Zn3Pd2Sc2 (C2/m, no. 12)
functional: r2SCAN meta-GGA
volume: 16.8 Å³/atom

TbMn6Sn6 (P6/mmm)
functional: r2SCAN meta-GGA
plasma frequency: 3.70 eV
rms Fermi velocity: 4.11 ×10⁵ m/s
resistivity times mean free path: 17.6 ×10⁻¹⁶ Ω m²
lowest plasma frequency: 3.24 eV
highest plasma frequency: 3.91 eV
resistivity times mean free path along best axis: 15.1 ×10⁻¹⁶ Ω m²

Cu2Bi2LaO4Se2 (I4/mmm, no. 139)
functional: r2SCAN+rVV10
mean Bader basin volume (La): 17.4 Å³
mean Bader basin volume (Bi): 20.3 Å³
mean Bader basin volume (Cu): 13.1 Å³
mean Bader basin volume (O): 13.5 Å³
mean Bader basin volume (Se): 26.5 Å³

C8H4O6U (C2/c)
functional: r2SCAN+rVV10
nearest neighbours (H–C): 1.08 Å
nearest neighbours (C–O): 1.26 Å
nearest neighbours (C–C): 1.39 Å
nearest neighbours (U–O): 1.77 Å

BiHgBaRb (F-43m, no. 216)
functional: r2SCAN+rVV10
theoretical least direct gap: 1.26 eV
theoretical band gap with spin-orbit coupling: 0.60 eV

CuEuOTe (P4/nmm, no. 129)
functional: r2SCAN meta-GGA
sizes of spin moments (with spin-orbit coupling, Eu): 6.19 μB

PaMn2Tl3S6 (C2/m, no. 12)
functional: r2SCAN meta-GGA
field gradient Vzz (Mn): 0.70 ×10²¹ V/m²
field gradient's asymmetry (Mn): 0.12
quadrupole coupling size (Mn): 5.58 MHz
highest NQR line (Mn): 1.67 MHz

Pd3Y4 (R-3m, no. 166)
functional: r2SCAN meta-GGA
interband ε2 (0.5 eV): 80
interband ε2 (0.75 eV): 61
interband ε2 (1 eV): 27
interband ε2 (1.25 eV): 17
interband ε2 (1.5 eV): 12
interband ε2 (2 eV): 8.7

Ta3Sn (P4/mmm)
functional: r2SCAN meta-GGA
formation energy: -0.03 eV/atom

SnNi3Y4 (Pmm2, no. 25)
functional: r2SCAN meta-GGA
absorption of a small sphere in water (400 to 700 nm): 21 μm²/μm³
absorption of a small sphere in water (700 to 1350 nm): 5.5 μm²/μm³

MgIn2Te2Se2 (C2)
functional: r2SCAN+rVV10
nearest neighbours (Mg–Se): 2.59 Å
nearest neighbours (In–Se): 2.62 Å
nearest neighbours (In–Te): 2.78 Å

PuTl3Sb2S6 (P-1, no. 2)
functional: r2SCAN+rVV10 shifted to the HSE06 gap
refractive index at long wavelengths: 2.97
electronic permittivity: 8.82
refractive index at 589 nm: 3.34
birefringence at long wavelengths: 0.096
birefringence at 589 nm: 0.158
onset of direct absorption at 1 per μm: 2.23 eV

AgPdLaGe2 (I-4m2, no. 119)
functional: r2SCAN meta-GGA
mean Bader charge (La): 1.59 e
mean Bader charge (Pd): -0.59 e
mean Bader charge (Ag): -0.26 e
mean Bader charge (Ge): -0.36 e

C13H16N2S (P-1, no. 2)
functional: r2SCAN+rVV10
distance to the next valence band: 0.06 eV

SnTi4C2Sb (P-6m2, no. 187)
functional: r2SCAN meta-GGA
interband ε2 (3 eV): 12
interband ε2 (5 eV): 14

PuRb2CsF6 (P21/c, no. 14)
functional: r2SCAN meta-GGA
bulk modulus: 25 GPa

MoAg2CsBr8 (P-1, no. 2)
functional: r2SCAN+U+rVV10
mean electron effective mass: 1.70 m_e

V3LaSr2O9 (C2/m, no. 12)
functional: r2SCAN+U
formation energy: -3.06 eV/atom

SeAt (P-1)
functional: r2SCAN+SOC
valence spin splitting: 0.00 meV
valence spin splitting coefficient α: 0.00 eV Å
conduction spin splitting: 0.00 meV
conduction spin splitting coefficient α: 0.00 eV Å

Ba2Ga3Si (Fmmm)
functional: r2SCAN meta-GGA
electrons per atom (filled shells, Si 3p): 3.3
band centre from the Fermi level (filled shells, Si 3p): -2.41 eV

Sn2AgCa (P4/mmm, no. 123)
functional: r2SCAN meta-GGA
states at Fermi level with spin-orbit coupling: 0.40 per eV per atom

ZnSrSb2 (P4/nmm, no. 129)
functional: r2SCAN+rVV10
unscreened plasma energy of free electrons: 4.45 eV
least unscreened plasma energy over polarisations: 0.65 eV
lowest plasmon: 12.98 eV
sunlight absorbed by an opaque piece: 52 %
daylight through a 10 nm film: 51 %
width of hyperbolic range: 1.23 eV

AlFr3H6 (Fm-3m, no. 225)
functional: r2SCAN meta-GGA
mean Bader charge (Fr): 0.80 e
mean Bader charge (Al): 2.33 e
mean Bader charge (H): -0.79 e

Zn11CoSc (C2/m, no. 12)
functional: r2SCAN meta-GGA
net magnetic moment: 0.00 μB/atom